Cs2HfCl6 (space group Fm-3m), ε_biax = +3% in the (110) plane, all other strains zero; PBEsol; strain-induced change in total energy: 3.227 meV/atom; average in-plane stress (σxx + σyy)/2 (tensile > 0): 0.636 GPa
Co2Cu2Al (space group Imm2), uniaxial [100] strain of -1.5%; r²SCAN; magnetic moment per atom: 0.6 Bohr magnetons per atom
Cs6OBr4 (space group R-3c); PBEsol; formation energy: -1.7 eV atom⁻¹
HfSiSe (space group P4/nmm), ε_biax = +2% in the (001) plane; PET-OMat-S (machine-learned potential) (remark: without LO-TO splitting); highest Γ-point phonon frequency: 323 cm-1
RuCo2PdSi8 (space group P4/mmm); SevenNet-l3i5 (machine-learned potential) (remark: doubtful: it relaxed to a cell whose proportions differ from the given one's by over 8%); single-crystal elastic constant C44: 57.68 GPa; Poisson's ratio (Hill): 0.405; polycrystalline longitudinal sound velocity: 6.126 km/s; polycrystalline shear wave velocity: 2.451 km/s; ΘD (elastic): 342.5 K
CoPt2Ni (space group P3m1); PET-OMat-S (machine-learned potential) (remark: without LO-TO splitting); highest Γ-point phonon frequency: 279 cm-1
LaMn4Al8 (space group I4/mmm); PBEsol; a-axis length: 8.847 angstrom; c-axis lattice parameter: 5.142 angstrom; D_calc: 4.741 g/cm3; mean NN distance: 2.636 angstrom; vs lab value: a = 9.02, c = 5.16 Å (ThMn12 type)
Ga3AsSb2 (space group P3m1), ε_biax = +2% in the (0001) plane; PBE+D3; calculated VBM–CBM gap: 0.0 eV
ZrTaNb4N6 (space group P3m1), ε_biax = -1.5% in the (0001) plane; PBEsol; calculated VBM–CBM gap: 0.0 eV
CoPtGeSi (space group Pm), ε_biax = -1.5% in the (001) plane; PBE; maximum first-shell bond length around germanium: 2.827 angstrom; out-of-plane strain normal to (001): 1.525 %
K2Be2AsBi (space group P-6m2); GW (G0W0 from PBE); calculated VBM–CBM gap: 0.7 eV
WSnSe4 (space group P-6m2), ε_biax = -2.4% in the (0001) plane; LDA; average volume per atom: 22 A^3/atom